Calculated properties

* beta-ZrSi (Cmcm): r²SCAN (remark: doubtful) mean carrier speed at the Fermi energy 4.994 10⁵ m/s
* MgWPt2 (P4/mmm): LDA (remark: doubtful) mean carrier speed at the Fermi energy 5.469 10⁵ m/s
* AgRuW₂ (Cmmm): r²SCAN (remark: doubtful) mean carrier speed at the Fermi energy 4.799 10⁵ m/s
* RuIr3 (Pmmm): LDA (remark: doubtful) mean carrier speed at the Fermi energy 5.732 10⁵ m/s
* InCuMg (I4mm): WC (remark: doubtful) mean carrier speed at the Fermi energy 9.727 10⁵ m/s
* LaScS2 (R3m), on the lattice of LaYS2: r²SCAN (remark: doubtful) mean carrier speed at the Fermi energy 2.942 10⁵ m/s
* Au₂MgSr (P4/mmm), using the CaMgAu₂ cell parameters: MS-B86bl (remark: doubtful) mean carrier speed at the Fermi energy 7.073 10⁵ m/s
* Al₂CuPt (P6̄m2): vdW-DF2 (remark: doubtful) mean carrier speed at the Fermi energy 7.034 10⁵ m/s
* Pt₂W (I4/mmm): HISS+SOC (remark: doubtful) mean carrier speed at the Fermi energy 3.346 10⁵ m/s
* Pd₂BaGe (R3̄m): BEEF-vdW (remark: doubtful) mean carrier speed at the Fermi energy 5.309 10⁵ m/s
* BiPb₂Sr (P4/mmm): r²SCAN (remark: doubtful) mean carrier speed at the Fermi energy 6.352 10⁵ m/s
* ZnAu₂Pt (P4/mmm), using the NiAu₂Zn cell parameters: HSE06 (remark: doubtful) mean carrier speed at the Fermi energy 9.411 10⁵ m/s
* AlAgSr₂ (P4/mmm): MS2 mean carrier speed at the Fermi energy 4.068 10⁵ m/s
* GaMgPt₂ (P4/mmm), using the Pt₂AgGa cell parameters: mBEEF (remark: doubtful) mean carrier speed at the Fermi energy 9.769 10⁵ m/s
* CoSnGe (F4̄3m): HSE12s (remark: doubtful) mean carrier speed at the Fermi energy 8.419 10⁵ m/s
* Cd3Cu (Pmm2), on the lattice of Ag3Cu: r²SCAN (remark: doubtful) mean carrier speed at the Fermi energy 13.41 10⁵ m/s
* SrSbAs (P3m1), using the BaSbAs cell parameters: r²SCAN (remark: doubtful) mean carrier speed at the Fermi energy 5.441 10⁵ m/s, c-axis resistivity scaling figure of merit (ρ0λ) 163.5 10⁻¹⁶ Ω m²
* Al₃Ru (P3̄m1): HSE06 (remark: doubtful) mean carrier speed at the Fermi energy 7.322 10⁵ m/s
* L12 MgAg₃: r²SCAN (remark: doubtful) mean carrier speed at the Fermi energy 12.80 10⁵ m/s
* AlNb (Fd3̄m), using the WAl cell parameters: AM05 (remark: doubtful) mean carrier speed at the Fermi energy 4.090 10⁵ m/s
* ZrWGe₂ (P6̄m2): HSE06 mean carrier speed at the Fermi energy 4.927 10⁵ m/s
* CuBaGe₂ (R3̄m): PBEsol mean carrier speed at the Fermi energy 6.398 10⁵ m/s, VRH shear modulus G 30.71 GPa, Young's modulus (Voigt–Reuss–Hill average) 79.11 GPa, single-crystal elastic constant C11 109.9 GPa, single-crystal elastic constant C12 43.85 GPa, single-crystal elastic constant C13 39.97 GPa
* BaSbSi (P6̄m2), using the BaGeSi cell parameters: vdW-DF3-opt2 (remark: doubtful) mean carrier speed at the Fermi energy 7.020 10⁵ m/s
* Heusler ZrAu2In (Fm-3m): PBEsol+SOC (remark: doubtful) mean carrier speed at the Fermi energy 6.863 10⁵ m/s